Crystal, Symmetry, Case, Functional, Remark, Result, experiment
Zr3TaAl2C2, P3m1, -1.5% uniaxial strain along [0001], PBE, -, "density of states within about 0.2 eV of the Fermi level 0.362 states/eV per atom; energy relative to the unstrained cell 2.298 meV/atom; uniaxial stress, positive in tension -2.921 GPa", -
TiMo3, Cmmm, -, r2SCAN, -, density of states within about 0.2 eV of the Fermi level 0.838 states/eV per atom; mean Fermi velocity 4.630 10⁵ m/s, -
SrBaRhO4, I4mm, "+2.4% biaxial strain in the (001) plane, other dimensions held", PBE, doubtful, density of states within about 0.2 eV of the Fermi level 0.605 states/eV per atom; spin polarisation near the Fermi level -47.41 %; largest spin moment on one atom 0.593 μB, -
rhombohedral ordered Sn₃P₀.₅As₁.₅, R-3m, -, LDA (VWN), doubtful, density of states within about 0.2 eV of the Fermi level 0.266 states/eV per atom, -
rhombohedral Al1 Cu1, R-3m, -, LDA, -, density of states within about 0.2 eV of the Fermi level 0.308 states/eV per atom; mean Fermi velocity 9.695 10⁵ m/s, -
tetragonal Al4 Cu1 Rh1, P4/mmm, -, MS2, -, density of states within about 0.2 eV of the Fermi level 0.449 states/eV per atom, -
TiMoGe2, P-6m2, -, rSCAN, -, density of states within about 0.2 eV of the Fermi level 0.571 states/eV per atom; mean Fermi velocity 3.776 10⁵ m/s, -
rhombohedral Ni1 Pd1 Si4, R-3m, lattice fixed to that of CoNiSi₄, r2SCAN+rVV10, -, density of states within about 0.2 eV of the Fermi level 0.293 states/eV per atom, -
tetragonal erbium niobate, I-4m2, +1% isotropic strain within the (001) plane, PBEsol, "doubtful: the average over energy may be far from the value at the Fermi level itself, and can even change the other way", density of states within about 0.2 eV of the Fermi level 1.063 states/eV per atom, -
hexagonal ordered Nb₀.₅Ta₀.₅P, P-6m2, -, LDA, doubtful, density of states within about 0.2 eV of the Fermi level 0.190 states/eV per atom, -
gray tin (tin), -, -, TPSS, doubtful, density of states within about 0.2 eV of the Fermi level 0.053 states/eV per atom, -
hexagonal Ba1 Bi2, P6/mmm, -, PBE, doubtful, density of states within about 0.2 eV of the Fermi level 0.689 states/eV per atom; mean Fermi velocity 5.368 10⁵ m/s, -
cubic LaTiO3, Pm-3m, -2.4% biaxial strain in the (001) plane, PBEsol, -, "density of states within about 0.2 eV of the Fermi level 0.364 states/eV per atom; mean in-plane stress, positive in tension -10.18 GPa", -
α-iron, -, -, LAK, -, density of states within about 0.2 eV of the Fermi level 0.589 states/eV per atom; mean Fermi velocity 5.181 10⁵ m/s; spin polarisation near the Fermi level -65.12 %; largest spin moment on one atom 2.658 μB, "ordered moment = 2.18 μB (for Fe, spin moment, 3d plus 4s, neutron diffraction)"
trigonal Ni1 P2 W1, P-3m1, -, PBEsol, -, density of states within about 0.2 eV of the Fermi level 0.241 states/eV per atom, -
trigonal S3 Se1 Ta1 W1, P3m1, +0.5% isotropic strain within the (0001) plane, PBE, -, density of states within about 0.2 eV of the Fermi level 0.407 states/eV per atom, -
tetragonal Si5 Ta3, P4/mmm, pressurized to 15 GPa, PBE, -, density of states within about 0.2 eV of the Fermi level 0.738 states/eV per atom, -
orthorhombic gold dioxide, Fmmm, +1.5% isotropic strain within the (001) plane, r2SCAN+rVV10, -, "density of states within about 0.2 eV of the Fermi level 0.777 states/eV per atom; mean Fermi velocity 2.514 10⁵ m/s; energy relative to the unstrained cell 4.068 meV/atom; mean in-plane stress, positive in tension 2.882 GPa", -
rocksalt silicon carbide, Fm-3m, -, PBEsol, -, density of states within about 0.2 eV of the Fermi level 0.140 states/eV per atom; energy relative to the P3m1 structure 657.8 meV/atom, -
hexagonal Mo1 Re1 Te4, P-6m2, -, rVV10, -, density of states within about 0.2 eV of the Fermi level 0.585 states/eV per atom; spin polarisation near the Fermi level 22.63 %; largest spin moment on one atom 0.400 μB, -
hexagonal ordered Ta₀.₅Nb₀.₅C, P-6m2, +2.4% isotropic strain within the (10-10) plane, PBE, -, "density of states within about 0.2 eV of the Fermi level 0.212 states/eV per atom; energy relative to the unstrained cell 24.79 meV/atom; mean in-plane stress, positive in tension 14.45 GPa", -
orthorhombic Ir1 O5 W1, Amm2, -0.8% isotropic strain within the (001) plane, rSCAN, -, "density of states within about 0.2 eV of the Fermi level 0.229 states/eV per atom; energy relative to the unstrained cell 3.424 meV/atom; mean in-plane stress, positive in tension -5.044 GPa", -
rutile VO2, P42/mnm, -1% uniaxial strain along [100], PBEsol, -, "density of states within about 0.2 eV of the Fermi level 0.501 states/eV per atom; spin polarisation near the Fermi level 84.07 %; largest spin moment on one atom 0.802 μB; energy relative to the unstrained cell 0.435 meV/atom; uniaxial stress, positive in tension -1.418 GPa", -
orthorhombic Ag1 Al2 Cu1, Pmm2, uniaxially strained by +3% along [001], PBE+D4, -, "density of states within about 0.2 eV of the Fermi level 0.255 states/eV per atom; mean Fermi velocity 8.266 10⁵ m/s; energy relative to the unstrained cell 3.484 meV/atom; uniaxial stress, positive in tension 2.385 GPa", -
Nb₂CAs MAX phase, P6₃/mmc, +0.75% isotropic strain within the (0001) plane, TPSS, -, density of states within about 0.2 eV of the Fermi level 0.336 states/eV per atom, -
orthorhombic Al1 Mo2 W1, Ama2, "under uniaxial strain of +2.4% in the [001] direction, other dimensions fixed", PBEsol, -, "density of states within about 0.2 eV of the Fermi level 0.452 states/eV per atom; energy relative to the unstrained cell 10.52 meV/atom; uniaxial stress, positive in tension 9.234 GPa", -
tetragonal Al2 Cu1 Rh1, P4/mmm, -, RPBE, -, density of states within about 0.2 eV of the Fermi level 0.308 states/eV per atom; mean Fermi velocity 6.991 10⁵ m/s, -
monoclinic Pd3 Pt1 Si4, Pm, "+3.6% biaxial strain parallel to (010), zero out-of-plane strain", AM05, -, density of states within about 0.2 eV of the Fermi level 0.291 states/eV per atom, -
hexagonal B1 N2 Ni1, P-6m2, -, LDA, -, density of states within about 0.2 eV of the Fermi level 0.432 states/eV per atom, -
tetragonal strontium iron niobate, P4/mmm, -, r2SCAN, -, density of states within about 0.2 eV of the Fermi level 0.141 states/eV per atom; spin polarisation near the Fermi level -50.48 %; largest spin moment on one atom 4.005 μB, -
hexagonal ordered MnSe₀.₅Te₀.₅, P-6m2, +0.5% isotropic strain within the (11-20) plane, BLYP, doubtful, density of states within about 0.2 eV of the Fermi level 0.105 states/eV per atom, -
tetragonal Co1 Ru1 Si2, P4/mmm, pressurized to 12 GPa, PW91, -, density of states within about 0.2 eV of the Fermi level 0.456 states/eV per atom, -